First-principles data

According to PBEsol ΔSCF on r²SCAN+rVV10 geometries, an O atom (in C3H9O5Si; bonded to O and Si) of the adsorbed product of the step O-SiMe(OMe)2* + O3 → O-Si(OMe)2(OOOMe)* (earlier: SiMe(OMe)3 binds at O-H and loses OMe as MeOH) on α-cristobalite SiO2(101) slab with single (Q3) silanols at a coverage of 4.9 nm⁻² (surface concentration Γ = 0.61 nm⁻²) (remark: its lab check passed, but had no case like this; the product may have lower forms; less sure, as electrons probably drifted into a level that the hole pulls down) has an O 1s binding energy (referenced to the vacuum level of the adsorbate-free surface, calibrated to one measured line) of 538.36 eV and an oxygen 1s core-electron binding energy shift (ΔCEBE) from the same level in the substrate of 0.42 eV. According to PBEsol ΔSCF on r²SCAN+rVV10 geometries, an O atom (in C5O5W; bonded to C; one of 3 alike) of the adsorbed product of the step W(CO)6 → W(CO)5* + CO* on bare Ru(0001) (coverage 0.99 per nm²) (remark: its lab check passed, but had no case like this; the product may have lower forms; a charge-transfer final state, so the main line may lie higher) has an O 1s core-level binding energy relative to E_F (calibrated against one experimental peak) of 532.49 eV. According to HSE06 ΔSCF on r²SCAN+rVV10 geometries, a surface O atom (bonded to 2 Hf, and to B of the adsorbate; 0.1 Å below the adsorbate-free surface's top heavy atom) beside intact adsorbed BCl3 on F-terminated monoclinic HfO2(001) (7.6 bridging F/nm²) (surface concentration Γ = 0.95 nm⁻²) (remark: its lab check passed, but had no case like this; one of several forms of this termination; the surface is metastable, as it has a lower form; partly dissociated, with a bond stretched by over 18%) has an O 1s binding energy (referenced to the vacuum level of the adsorbate-free surface, calibrated to one measured line) of 537.24 eV and an oxygen 1s core-electron binding energy shift (ΔCEBE) from the same level in the substrate of 0.76 eV. According to HSE06 ΔSCF on r²SCAN+rVV10 geometries, an O atom (bonded to C, and to Zn of the surface; accepting an H bond from O) of intact adsorbed acetylacetone (enol) on fluorinated wurtzite ZnO(10-10), with 11.9 F per nm² (coverage 0.75 per nm²) (remark: its lab check passed, but had no case like this; the surface is metastable, as it has a lower form; at best metastable, as a reacted form is lower; a bond of the surface opens) has an O 1s binding energy (referenced to the vacuum level of the adsorbate-free surface, calibrated to one measured line) of 538.92 eV and an oxygen 1s core-electron binding energy shift (ΔCEBE) from the same level in the substrate of 1.67 eV. According to HSE06 ΔSCF on r²SCAN+rVV10 geometries, a surface O atom (bonded to 2 Al, and to W of the adsorbate; 0.1 Å above the adsorbate-free surface's top heavy atom) beside the adsorbed product of the step O-H* + O-WCl4* → (O)2WCl3* + HCl (earlier: WCl5 binds at O-H and loses Cl as HCl) on surface-hydroxylated (0001) α-Al2O3 (areal density of bridging OH = 15.3 nm⁻²) (surface concentration Γ = 0.73 nm⁻²) (remark: its lab check passed, but had no case like this; the product may have lower forms; less sure, as electrons probably drifted into a level that the hole pulls down) has an O 1s binding energy (referenced to the vacuum level of the adsorbate-free surface, calibrated to one measured line) of 534.95 eV and an oxygen 1s core-electron binding energy shift (ΔCEBE) from the same level in the substrate of 0.79 eV. According to PBEsol ΔSCF on r²SCAN+rVV10 geometries, an O atom (bonded to H and C, and to Si of the surface; donating an H bond to N) of intact adsorbed MeOH on amorphous Si3N4 with 4.3 F and 4.3 NH per nm² (coverage 0.86 per nm²) (remark: its lab check passed, but had no case like this; one small patch, and a learned potential made the glass; the surface is metastable, as it has a lower form) has an O 1s binding energy (referenced to the vacuum level of the adsorbate-free surface, calibrated to one measured line) of 538.92 eV. At the PBEsol ΔSCF on r²SCAN+rVV10 geometries level, an O atom (in C6O5W; bonded to C; 5.1 Å above the adsorbate-free surface's top heavy atom) of reacted W(CO)6 (split into C6O5W (on Al and N) and O (on Al)) on clean AlN(10-10) slab (surface concentration Γ = 1.08 nm⁻²) (remark: its lab check passed, but had no case like this; other products may be lower; less sure, as electrons probably drifted into a level that the hole pulls down) shows an O 1s binding energy (referenced to the vacuum level of the adsorbate-free surface, calibrated to one measured line) of 538.67 eV. At the PBEsol ΔSCF on r²SCAN+rVV10 geometries level, a surface O atom (bonded to H and Ga, and to Al of the adsorbate; 0.2 Å below the adsorbate-free surface's top heavy atom; one of 2 alike) beside the adsorbed product of the step O-H* + AlMe2(OiPr) → O-AlMe(OiPr)* + CH4 on hydroxylated β-Ga2O3(010) (5.8 terminal OH/nm², 5.8 bridging OH/nm²) (surface concentration Γ = 0.73 nm⁻²) (remark: its lab check passed, but had no case like this; the product may have lower forms) shows an O 1s binding energy (referenced to the vacuum level of the adsorbate-free surface, calibrated to one measured line) of 537.11 eV and an oxygen 1s core-electron binding energy shift (ΔCEBE) from the same level in the substrate of 1.33 eV. According to RPBE ΔSCF on r²SCAN+rVV10 geometries, an O atom (bonded to H and Si, and to Si of the surface) of intact adsorbed SiMe3(OH) on clean NiSi(010) surface (indexed in Pnma with b as the shortest axis) (surface concentration Γ = 0.89 nm⁻²) (remark: its lab check passed, but had no case like this; the thin slab distorts; the surface is metastable, as it has a lower form) has an O 1s core-level binding energy relative to E_F (calibrated against one experimental peak) of 533.37 eV. According to r²SCAN ΔSCF on r²SCAN+rVV10 geometries, an O atom (bonded to C; one of 4 alike) of intact adsorbed W(CO)6 on bare anatase TiO2(101) (coverage 0.86 per nm²) (remark: its lab check passed, but had no case like this) has an O 1s binding energy (referenced to the vacuum level of the adsorbate-free surface, calibrated to one measured line) of 539.46 eV, an oxygen 1s core-electron binding energy shift (ΔCEBE) from the same level in the substrate of 3.88 eV, an O 1s CLS in the initial-state approximation, relative to the substrate peak of 2.69 eV and a screening component of the substrate-referenced oxygen 1s binding-energy shift of 1.19 eV. According to PBEsol ΔSCF on r²SCAN+rVV10 geometries, a surface O atom (bonded to 3 In, and to Si of the adsorbate; 0.2 Å above the adsorbate-free surface's top heavy atom) beside reacted SiF4 (split into F3Si (on O) and F (on In)) on clean bixbyite In2O3(111) surface (surface concentration Γ = 0.56 nm⁻²) (remark: its lab check passed, but had no case like this; other products may be lower) has an O 1s binding energy (referenced to the vacuum level of the adsorbate-free surface, calibrated to one measured line) of 536.80 eV and an oxygen 1s core-electron binding energy shift (ΔCEBE) from the same level in the substrate of 1.69 eV. At the PBEsol ΔSCF on r²SCAN+rVV10 geometries level, an O atom (in C2H3O2; bonded to C, and to Sn of the surface) of the adsorbed product of the step OH* + AcOH → OAc* + H2O on hydroxylated rutile SnO2(110) with 4.7 terminal and 4.7 bridging OH per nm² (surface concentration Γ = 0.78 nm⁻²) (remark: its lab check passed, but had no case like this; the product may have lower forms) shows an O 1s binding energy (referenced to the vacuum level of the adsorbate-free surface, calibrated to one measured line) of 537.11 eV and an oxygen 1s core-electron binding energy shift (ΔCEBE) from the same level in the substrate of 1.17 eV. At the PBEsol ΔSCF on r²SCAN+rVV10 geometries level, an O atom (in C5HF6O2; bonded to C, and to Y of the surface) of reacted hexafluoroacetylacetone (enol) (split into C5HF6O2 (on Y) and H (on O)) on clean bixbyite Y2O3(111) surface (surface concentration Γ = 0.52 nm⁻²) (remark: its lab check passed, but had no case like this; other products may be lower; less sure, as electrons probably drifted into a level that the hole pulls down) shows an O 1s binding energy (referenced to the vacuum level of the adsorbate-free surface, calibrated to one measured line) of 537.31 eV and an oxygen 1s core-electron binding energy shift (ΔCEBE) from the same level in the substrate of 3.27 eV. According to r²SCAN ΔSCF on r²SCAN+rVV10 geometries, an O atom (in C4H10O3P; bonded to P, and to Mo of the surface; accepting an H bond from O) of reacted BuPO3H2 (split into C4H10O3P (on Mo) and H (on O)) on Mo(110), with half a layer of O in threefold hollows (2×1) (coverage 0.55 per nm²) (remark: its lab check passed, but had no case like this; other products may be lower) has an O 1s core-level binding energy relative to E_F (calibrated against one experimental peak) of 531.53 eV. According to r²SCAN ΔSCF on r²SCAN+rVV10 geometries, an O atom (in C2HCoO2; bonded to C; one of 2 alike) of the adsorbed product of the step Si-H* + CoCp(CO)2 → Si-Co(CO)2* + CpH on H-terminated Si(100)-(2×1) (one H per dimer atom) (surface concentration Γ = 0.85 nm⁻²) (remark: its lab check passed, but had no case like this; the product may have lower forms) has an O 1s binding energy (referenced to the vacuum level of the adsorbate-free surface, calibrated to one measured line) of 537.24 eV. At the r²SCAN ΔSCF level, an O atom (bonded to 2 Ti at 2.14 to 2.33 Å and 3 Zr at 2.22 to 2.37 Å; 2.4 Å from the defect's centre; 1.5 Å outside the electrode's outer plane that the polarization points towards) at a Ti vacancy (in the electrode's outer plane that the polarization points towards) in a stack of orthorhombic Hf0.5Zr0.5O2 thin film between (111)-oriented TiN electrodes (remark: atoms' shifts narrowly missed their lab check; one small model of the interface; atoms move off their sites; the stack's own moments are left out; the oxide's binding energies are probably too high) shows an O 1s BE (vs. E_F, calibrated to one measured line) of 531.33 eV. At the r²SCAN ΔSCF on r²SCAN+rVV10 geometries level, an O atom (bonded to 3 Ta of the surface; one of 2 alike) of reacted O2 (split into 2 × O (on Ta)) on bare Ta(110) (coverage 0.81 per nm²) (remark: other products may be lower) shows an O 1s core-level binding energy relative to E_F (calibrated against one experimental peak) of 530.59 eV. According to r²SCAN ΔSCF on r²SCAN+rVV10 geometries, an O atom (bonded to 2 Si and Co of the surface) of reacted RuO4 (split into O3Ru (on Co and Si) and O (on Co and Si)) on clean CoSi2(111) surface with Si–Co–Si trilayer termination (surface concentration Γ = 0.91 nm⁻²) (remark: its lab check passed, but had no case like this; other products may be lower) has an O 1s core-level binding energy relative to E_F (calibrated against one experimental peak) of 530.64 eV. According to r²SCAN ΔSCF on r²SCAN+rVV10 geometries, a surface O atom (bonded to 2 Mg, and to Ti of the adsorbate; 0.7 Å above the adsorbate-free surface's top heavy atom) beside the adsorbed product of the step TiCl4 → TiCl3* + Cl* on clean MgO(100) slab (surface concentration Γ = 0.71 nm⁻²) (remark: its lab check passed, but had no case like this; the product may have lower forms) has an O 1s binding energy (referenced to the vacuum level of the adsorbate-free surface, calibrated to one measured line) of 534.25 eV, an oxygen 1s core-electron binding energy shift (ΔCEBE) from the same level in the substrate of 0.38 eV, an O 1s CLS in the initial-state approximation, relative to the substrate peak of 1.23 eV and a screening component of the substrate-referenced oxygen 1s binding-energy shift of -0.85 eV. According to r²SCAN ΔSCF on r²SCAN+rVV10 geometries, an O atom (bonded to C, and to Al of the surface) of intact adsorbed HCOOH on pristine Al(111) (surface concentration Γ = 0.91 nm⁻²) (remark: its lab check passed, but had no case like this) has an O 1s core-level binding energy relative to E_F (calibrated against one experimental peak) of 531.09 eV. According to HSE06 ΔSCF on r²SCAN+rVV10 geometries, a surface O atom (bonded to H and Ge, and to Ga of the adsorbate; 0.1 Å below the adsorbate-free surface's top heavy atom) beside the adsorbed product of the step O-H* + GaMe3 → O-GaMe2* + CH4 on (OH + H)/Ge(100)-(2×1) (one pair per dimer, all OH on one side of the row) (surface concentration Γ = 0.78 nm⁻²) (remark: its lab check passed, but had no case like this; the product may have lower forms) has an O 1s binding energy (referenced to the vacuum level of the adsorbate-free surface, calibrated to one measured line) of 536.89 eV. According to PBEsol ΔSCF on r²SCAN+rVV10 geometries, an O atom (in C5H7CuO2; bonded to C and Cu, and to W of the surface) of the adsorbed product of the step Cu(acac)2 → Cu(acac)* + acac* on bare W(110) (coverage 0.88 per nm²) (remark: its lab check passed, but had no case like this; the product may have lower forms) has an O 1s core-level binding energy relative to E_F (calibrated against one experimental peak) of 531.03 eV. According to r²SCAN ΔSCF on r²SCAN+rVV10 geometries, a surface O atom (bonded to 2 Ta, and to Hf of the adsorbate; 2.9 Å below the adsorbate-free surface's top heavy atom) beside intact adsorbed HfCl4 on a-Ta2O5 functionalized with OH at 4.7 groups/nm² (surface concentration Γ = 0.79 nm⁻²) (remark: its lab check passed, but had no case like this; one small patch, and a learned potential made the glass; the surface is metastable, as it has a lower form) has an O 1s binding energy (referenced to the vacuum level of the adsorbate-free surface, calibrated to one measured line) of 535.68 eV, an oxygen 1s core-electron binding energy shift (ΔCEBE) from the same level in the substrate of 0.45 eV, an O 1s CLS in the initial-state approximation, relative to the substrate peak of 0.43 eV and a screening component of the substrate-referenced oxygen 1s binding-energy shift of 0.02 eV. According to r²SCAN ΔSCF on r²SCAN+rVV10 geometries, an O atom (bonded to C and Ti) of intact adsorbed Ti(OMe)4 on (2×2)-O_fcc/Ir(111) at θ_O = 0.25 (surface concentration Γ = 0.98 nm⁻²) (remark: its lab check passed, but had no case like this; a bond of the surface opens) has an O 1s core-level binding energy relative to E_F (calibrated against one experimental peak) of 531.27 eV. According to HSE06 ΔSCF on r²SCAN+rVV10 geometries, an O atom (in C3H7AlO; bonded to C and Al, and to Ga of the surface) of the adsorbed product of the step O-H* + O-AlMe(OiPr)* → (O)2Al(OiPr)* + CH4 (earlier: AlMe2(OiPr) monomer binds at O-H and loses Me as CH4) on amorphous InGaZnO4 with 6.9 OH per nm² (coverage 0.86 per nm²) (remark: its lab check passed, but had no case like this; one small patch, and a learned potential made the glass; the surface is metastable, as it has a lower form; the product may have lower forms) has an O 1s binding energy (referenced to the vacuum level of the adsorbate-free surface, calibrated to one measured line) of 536.98 eV and an oxygen 1s core-electron binding energy shift (ΔCEBE) from the same level in the substrate of 2.45 eV. At the r²SCAN ΔSCF on r²SCAN+rVV10 geometries level, a surface O atom (bonded to O and 3 La; 1.4 Å below the adsorbate-free surface's top heavy atom) beside reacted SF6 (split into F4S (on La) and 2 × F (on La)) on unfunctionalized (0001) face of hexagonal La2O3 (surface concentration Γ = 0.83 nm⁻²) (remark: its lab check passed, but had no case like this; other products may be lower; a little less sure, as it converged slowly) shows an O 1s binding energy (referenced to the vacuum level of the adsorbate-free surface, calibrated to one measured line) of 536.16 eV.